First-principles data

SiN:H (Si-rich, amorphous, H content 13 at.%, model Si52N56H16), reaction Si-H + H2O → Si-OH + H2 of one molecule with one Si-H bond, at one 1.49 Å bond picked for a low transition state and for a low product, with the attacked Si bonded to 2 H and 2 N, and the leaving H to 1 Si by transition-state theory on r²SCAN+rVV10 (remark: not checked against measurements; the glass is a bond-switching model; no tunnelling or back reaction) → log₁₀(k0/s⁻¹) at 25 °C, with the zero-point term absorbed into the prefactor k0 14.9, log10 of the reaction rate constant k in s⁻¹ at 400 °C, starting from the molecular precursor state beside the bond 2.8, base-10 logarithm of the per-bond reaction rate in s⁻¹ under equilibrium with the gas phase (p = 1 bar, T = 400 °C) -1.2, log₁₀(k0/s⁻¹) at 400 °C, with the zero-point term absorbed into the prefactor k0 13.3, log10 of the reaction rate constant k in s⁻¹ at 900 °C, starting from the molecular precursor state beside the bond 6.7, base-10 logarithm of the per-bond reaction rate in s⁻¹ under equilibrium with the gas phase (p = 1 bar, T = 900 °C) 1.6
hydrogenated amorphous silicon carbonitride (a-SiCN:H, 39 at.% H, Si36N22C28H54 cell), reaction Si-CH3 + H2 → Si-H + CH4 of one molecule with one Si-CH3 bond, scission of one 1.85 Å bond chosen for its low-energy product, with 2 N and 2 C around the attacked silicon and 3 H and 1 Si around the leaving carbon, whose other bonds lie 108°, 110° and 114° from it by transition-state theory on r²SCAN+rVV10 (remark: not checked against measurements; the glass is a bond-switching model; other bonds change too; no tunnelling or back reaction) → log₁₀(k0/s⁻¹) at 25 °C, with the zero-point term absorbed into the prefactor k0 10.3, log10 of the reaction rate constant k in s⁻¹ at 400 °C, starting from the molecular precursor state beside the bond -10.8, base-10 logarithm of the per-bond reaction rate in s⁻¹ under equilibrium with the gas phase (p = 1 bar, T = 400 °C) -15.0, log₁₀(k0/s⁻¹) at 400 °C, with the zero-point term absorbed into the prefactor k0 10.4, log10 of the reaction rate constant k in s⁻¹ at 900 °C, starting from the molecular precursor state beside the bond -1.9, base-10 logarithm of the per-bond reaction rate in s⁻¹ under equilibrium with the gas phase (p = 1 bar, T = 900 °C) -5.9
borophosphosilicate glass (Si28B6P4O75, B:P:Si = 3:2:14), reaction B-O + H2O → B-OH + H-O of one molecule with one B-O bond, for cleavage of an individual 1.37 Å B–O bond chosen for a low-lying transition state, target B bearing 3 O, departing O shared by 1 B and 1 Si, bridging angle 123° by transition-state theory on r²SCAN+rVV10 (remark: not checked against measurements; the glass is a bond-switching model; no tunnelling or back reaction) → log₁₀(k0/s⁻¹) at 25 °C, with the zero-point term absorbed into the prefactor k0 15.0, log10 of the reaction rate constant k in s⁻¹ at 400 °C, starting from the molecular precursor state beside the bond 5.6, base-10 logarithm of the per-bond reaction rate in s⁻¹ under equilibrium with the gas phase (p = 1 bar, T = 400 °C) 1.5, log₁₀(k0/s⁻¹) at 400 °C, with the zero-point term absorbed into the prefactor k0 14.1, log10 of the reaction rate constant k in s⁻¹ at 900 °C, starting from the molecular precursor state beside the bond 9.0, base-10 logarithm of the per-bond reaction rate in s⁻¹ under equilibrium with the gas phase (p = 1 bar, T = 900 °C) 2.9
HfAl2O5 in the amorphous state, reaction Al-O + NH3 → Al-NH2 + H-O of one molecule with one Al-O bond, at one typical 1.79 Å bond of the attacked AlO4 unit, leaving O shared by 1 Al and 2 Hf, its other bonds at 120° and 128° to this one by transition-state theory on r²SCAN+rVV10 (remark: not checked against measurements; a learned potential made the glass; other bonds change too; includes the molecule's move from another atom, where it may react more easily; rough, as the saddle's unstable mode wasn't resolved; the attacked bond doesn't fully break; a higher saddle may lie on the way; no tunnelling or back reaction) → log₁₀(k0/s⁻¹) at 25 °C, with the zero-point term absorbed into the prefactor k0 14.6, log₁₀(k0/s⁻¹) at 400 °C, with the zero-point term absorbed into the prefactor k0 13.9, log₁₀(k0/s⁻¹) at 900 °C, with the zero-point term absorbed into the prefactor k0 13.8
P-doped silica glass (PSG, atomic P/Si = 1/8, Si32P4O74 supercell), reaction Si-O + HCl → Si-Cl + H-O of one molecule with one Si-O bond, single typical site: bond length 1.61 Å, Si under attack with 4 O neighbors, departing O with 2 Si neighbors and a bond angle of 158° by transition-state theory on r²SCAN+rVV10 (remark: not checked against measurements; the glass is a bond-switching model; no tunnelling or back reaction) → log₁₀(k0/s⁻¹) at 25 °C, with the zero-point term absorbed into the prefactor k0 11.5, log10 of the reaction rate constant k in s⁻¹ at 400 °C, starting from the molecular precursor state beside the bond -4.6, base-10 logarithm of the per-bond reaction rate in s⁻¹ under equilibrium with the gas phase (p = 1 bar, T = 400 °C) -9.5, log₁₀(k0/s⁻¹) at 400 °C, with the zero-point term absorbed into the prefactor k0 11.7, log10 of the reaction rate constant k in s⁻¹ at 900 °C, starting from the molecular precursor state beside the bond 2.4, base-10 logarithm of the per-bond reaction rate in s⁻¹ under equilibrium with the gas phase (p = 1 bar, T = 900 °C) -3.2
SiO2 glass with six Si atoms per OH group (represented by Si36O75H6), reaction Si-O + HCl → Si-Cl + H-O of one molecule with one Si-O bond, for one 1.61 Å Si–O bond selected for low product energy, attacked Si coordinated by 4 O, leaving O by 2 Si, Si–O–Si angle 141° by transition-state theory on r²SCAN+rVV10 (remark: not checked against measurements; the glass is a bond-switching model; no tunnelling or back reaction) → log₁₀(k0/s⁻¹) at 900 °C, with the zero-point term absorbed into the prefactor k0 11.6
amorphous SiN:H containing 20 at.% hydrogen (modeled as Si44N62H26), reaction Si-H + NH3 → Si-NH2 + H2 of one molecule with one Si-H bond, one typical 1.46 Å Si–H bond, bonded neighbours: 1 H and 3 N for the target Si, 1 Si for the outgoing H by transition-state theory on r²SCAN+rVV10 (remark: not checked against measurements; the glass is a bond-switching model; no tunnelling or back reaction) → log₁₀(k0/s⁻¹) at 900 °C, with the zero-point term absorbed into the prefactor k0 12.0
organosilicate glass (SiCOH) with CH2 as a quarter of its bridges (modelled as Si32C16O48H32), reaction Si-O + HCl → Si-Cl + H-O of one molecule with one Si-O bond, at one 1.62 Å bond picked as typical, with the attacked Si bonded to 3 O and 1 C, and the leaving O to 2 Si at an angle of 142° to the bond by transition-state theory on r²SCAN+rVV10 (remark: not checked against measurements; the glass is a bond-switching model; the highest of 2 saddles; rough, as the saddle's unstable mode wasn't resolved; the attacked bond doesn't fully break; a higher saddle may lie on the way; no tunnelling or back reaction) → log₁₀(k0/s⁻¹) at 900 °C, with the zero-point term absorbed into the prefactor k0 11.4
amorphous SiOCN with 11 at.% H (Si40O40N18C10H14 model), reaction Si-N + NH3 → Si-NH2 + H-N of one molecule with one Si-N bond, at a representative 1.73 Å Si–N bond, attacked Si coordinated by 2 O, 1 N and 1 C, leaving N by 3 Si at 116° and 118° to the bond by transition-state theory on r²SCAN+rVV10 (remark: not checked against measurements; the glass is a bond-switching model; the attacked bond doesn't fully break; a higher saddle may lie on the way; no tunnelling or back reaction) → log₁₀(k0/s⁻¹) at 900 °C, with the zero-point term absorbed into the prefactor k0 10.6
a-Si:H (10% H, H12Si108 cell), reaction Si-Si + HF → Si-F + H-Si of one molecule with one Si-Si bond, one typical bond, r = 2.36 Å, CN = 4 for the attacked Si and 4 for the leaving Si, all neighbors Si, leaving-atom angles to the bond 88°/102°/111° by transition-state theory on r²SCAN+rVV10 (remark: not checked against measurements; a learned potential made the glass; the highest of 2 saddles; no tunnelling or back reaction) → log₁₀(k0/s⁻¹) at 25 °C, with the zero-point term absorbed into the prefactor k0 15.1, log10 of the reaction rate constant k in s⁻¹ at 400 °C, starting from the molecular precursor state beside the bond 6.5, log₁₀(k0/s⁻¹) at 400 °C, with the zero-point term absorbed into the prefactor k0 14.0, log10 of the reaction rate constant k in s⁻¹ at 900 °C, starting from the molecular precursor state beside the bond 9.4, log₁₀(k0/s⁻¹) at 900 °C, with the zero-point term absorbed into the prefactor k0 13.7
Si30C10O55H30 model of organosilicate glass (SiCOH) with a methyl-to-silicon ratio of 1:3, reaction Si-CH3 + H2O → Si-OH + CH4 of one molecule with one Si-CH3 bond, one site picked for a low-lying TS, d(Si–C) = 1.83 Å, attacked Si bound to 3 O + 1 C, leaving C to 3 H + 1 Si, ∠Si–C–X = 110°, 111°, 112° by transition-state theory on r²SCAN+rVV10 (remark: not checked against measurements; the glass is a bond-switching model; no tunnelling or back reaction) → log₁₀(k0/s⁻¹) at 25 °C, with the zero-point term absorbed into the prefactor k0 14.7, log10 of the reaction rate constant k in s⁻¹ at 400 °C, starting from the molecular precursor state beside the bond 2.7, base-10 logarithm of the per-bond reaction rate in s⁻¹ under equilibrium with the gas phase (p = 1 bar, T = 400 °C) -5.6, log₁₀(k0/s⁻¹) at 400 °C, with the zero-point term absorbed into the prefactor k0 13.4, log10 of the reaction rate constant k in s⁻¹ at 900 °C, starting from the molecular precursor state beside the bond 6.8, base-10 logarithm of the per-bond reaction rate in s⁻¹ under equilibrium with the gas phase (p = 1 bar, T = 900 °C) -1.0
amorphous SiO2 of low density, reaction Si-O + HF → Si-F + H-O of one molecule with one Si-O bond, at one 1.62 Å bond picked as typical, with the attacked Si bonded to 4 O, and the leaving O to 2 Si at an angle of 129° to the bond by transition-state theory on r²SCAN+rVV10 (remark: not checked against measurements; the glass is a bond-switching model; no tunnelling or back reaction) → log₁₀(k0/s⁻¹) at 900 °C, with the zero-point term absorbed into the prefactor k0 11.7